compound & space group & system & functional & remark & longitudinal speed of sound in a polycrystal [km/s] & transverse speed of sound in a polycrystal [km/s] & elastic Debye temperature [K] \\
\hline
Ta7Fe & Im-3m & - & EAM (force field) & - & 4.012 & 1.898 & 247.2 \\
Cr1 Fe2 Ru1 & I4/mmm & - & DFT-PBEsol & doubtful & 6.825 & 3.943 & 580.8 \\
Fe12 Ni1 Pd3 & Pm$\bar{3}$m & - & EAM (force field) & - & 5.479 & 2.759 & 400.4 \\
Cr1 Fe1 Si2 & Fm$\bar{3}$m & - & PET-OMat-S (machine-learned potential) & - & 6.474 & 2.897 & 434.1 \\
Li1 Pt1 Rh1 Sc1 & F$\bar{4}$3m & - & PET-MAD-S 1.6 (machine-learned potential) & - & 4.315 & 2.178 & 295.7 \\
Ag3 Ni2 & I4/mmm & - & DFT-PBEsol & - & 4.377 & 1.988 & 275.9 \\
MnAl2 & P4/mmm & on the lattice of MnGa2 & optPBE-vdW & - & 7.133 & 4.345 & 564.5 \\
Ir1 Ta7 & Im$\bar{3}$m & - & PET-OMat-S (machine-learned potential) & - & 4.148 & 1.899 & 245.1 \\
Al1 Co1 Li1 Nb1 & F$\bar{4}$3m & - & PET-OMat-S (machine-learned potential) & - & 6.669 & 3.902 & 543.9 \\
cubic perovskite cesium cadmium chloride & - & - & MACE-MPA-0 (machine-learned potential) & - & 3.392 & 1.870 & 198.5 \\
Ag1 Cr4 Mn1 Se8 & F$\bar{4}$3m & - & PET-OMat-S (machine-learned potential) & - & 4.218 & 2.019 & 242.3 \\
Sc3Sn & Pm-3m & - & PET-OMat-S (machine-learned potential) & - & 4.845 & 2.769 & 322.1 \\